First-principles data

DFT (r2SCAN) predicts that CsLaNi$_3$Hf$_2$Te$_6$ (space group P31m, #157) has a modulus of elasticity in shear of 10 GPa and a tensile modulus of 25 GPa. DFT (r2SCAN) gives Na5Ca4(AsO4)4F (space group I-4) a modulus of elasticity in shear of 35 GPa and a tensile modulus of 91 GPa. DFT (r2SCAN) predicts that AlS (space group C2/m, #12) has a modulus of elasticity in shear of 10 GPa and a tensile modulus of 26 GPa. r2SCAN+U predicts that Nb$_3$V$_3$O$_8$ (space group P2/m, #10) has a modulus of elasticity in shear of 116 GPa and a tensile modulus of 284 GPa. r2SCAN+rVV10 predicts that In$_2$SnTe$_2$Se$_2$ (space group P$\bar{3}$m1, #164) has a modulus of elasticity in shear of 11 GPa and a tensile modulus of 30 GPa. r2SCAN+rVV10 predicts that Ta$_3$As$_2$Se (space group P$\bar{6}$2m, #189) has a modulus of elasticity in shear of 113 GPa and a tensile modulus of 281 GPa. DFT (r2SCAN) gives In$_3$O$_4$ (space group Fd$\bar{3}$m, #227) a modulus of elasticity in shear of 36 GPa and a tensile modulus of 100 GPa. DFT (r2SCAN) gives LiC$_6$ (space group Cmmm, #65) a modulus of elasticity in shear of 129 GPa and a tensile modulus of 308 GPa. DFT (r2SCAN) gives ordered Sr$_{0.5}$Ca$_{0.5}$Te (space group R$\bar{3}$m, #166) a modulus of elasticity in shear of 24 GPa and a tensile modulus of 60 GPa. DFT (r2SCAN) predicts that Zr2WN2 (space group P4/nmm) has a modulus of elasticity in shear of 160 GPa and a tensile modulus of 401 GPa. r2SCAN+rVV10 predicts that Zr$_2$TiS$_3$Cl$_3$ (space group P2$_1$/m, #11) has a modulus of elasticity in shear of 18 GPa and a tensile modulus of 45 GPa. DFT (r2SCAN) gives Y2Zr4O11 (space group Cm) a modulus of elasticity in shear of 97 GPa and a tensile modulus of 251 GPa. As measured, (ZrO2)0.8(Y2O3)0.2 (alloy, cubic, Fm-3m) has a Young's modulus of 187 GPa (single crystal, 293 K, static modulus, before annealing). DFT (r2SCAN) gives Fe4Ni3Cu (space group I4/mmm) a modulus of elasticity in shear of 83 GPa and a tensile modulus of 217 GPa. r2SCAN+rVV10 predicts that K2Cu4Si3Te9 (space group Im-3) has a modulus of elasticity in shear of 8 GPa and a tensile modulus of 20 GPa. r2SCAN+rVV10 predicts that InAlSe$_3$ (space group R3m, #160) has a modulus of elasticity in shear of 19 GPa and a tensile modulus of 49 GPa. DFT (r2SCAN) predicts that SrCa$_3$Al$_4$Si$_4$ (space group P$\bar{6}$m2, #187) has a modulus of elasticity in shear of 43 GPa and a tensile modulus of 104 GPa. r2SCAN+rVV10 gives In$_4$As$_3$Te (space group I$\bar{4}$2m, #121) a modulus of elasticity in shear of 9 GPa and a tensile modulus of 26 GPa. DFT (r2SCAN) predicts that OsIr2ZnGa2Ge2 (space group Pnn2) has a modulus of elasticity in shear of 85 GPa and a tensile modulus of 222 GPa. DFT-PBEsol predicts that Li$_5$Ga$_2$Al$_2$ (space group P$\bar{3}$m1, #164) has a modulus of elasticity in shear of 42 GPa and a tensile modulus of 95 GPa. DFT (r2SCAN) gives LiPd$_3$H$_4$ (space group I4/mmm, #139) a modulus of elasticity in shear of 38 GPa and a tensile modulus of 104 GPa. DFT (r2SCAN) predicts that NaIO$_3$ (space group R3c, #161) has a modulus of elasticity in shear of 21 GPa and a tensile modulus of 52 GPa. r2SCAN+D4 gives HfSi$_2$As$_2$S$_2$ (space group P$\bar{3}$m1, #164) a modulus of elasticity in shear of 25 GPa and a tensile modulus of 61 GPa. r2SCAN+rVV10 gives Rb$_2$CaSnTe$_4$ (space group I$\bar{4}$2m, #121) a modulus of elasticity in shear of 9 GPa and a tensile modulus of 23 GPa. DFT (r2SCAN) predicts that Ta3BC2 (space group P-3m1) has a modulus of elasticity in shear of 218 GPa and a tensile modulus of 531 GPa.